Calculations on interstitial helium (He(i)) diffusion in hexagonal TaN (tantalum mononitride) (P-62m) with RPBE on rescaled r²SCAN geometries (remark: not checked against measurements) yield a diffusion barrier along [001] without ZPE correction of 0.12 eV and a ZPE-corrected migration barrier in the [001] direction (ZPE from r2SCAN) of 0.14 eV.
Calculations on interstitial hydrogen (H(i)) diffusion in hexagonal NbSi2 (niobium disilicide) (P6222) with RPBE on rescaled r²SCAN geometries (remark: not checked against measurements) yield a diffusion barrier along [001] without ZPE correction of 0.43 eV and a ZPE-corrected migration barrier in the [001] direction (ZPE from r2SCAN) of 0.42 eV.
Calculations on F migration by the interstitial mechanism in Re (P63/mmc) with r2SCAN meta-GGA (remark: not checked against measurements; reaching this path from the most stable site may cost more) yield a diffusion barrier along [001] without ZPE correction of 0.95 eV and an energy barrier to diffusion along [001] with zero-point correction of 0.93 eV.
With r2SCAN meta-GGA, we obtain for N migration by the interstitial mechanism in Mo2C (Pbcn) (at rest N takes a site of C and pushes that atom out) (remark: not checked against measurements; the lowest interstitial has a host atom off its site, which may take a high barrier to reach; in the undisturbed crystal it would dissolve less, bind to vacancies more strongly and perhaps move faster; reaching this path from the most stable site may cost more) a diffusion barrier along [001] without ZPE correction of 1.53 eV and an energy barrier to diffusion along [001] with zero-point correction of 1.51 eV.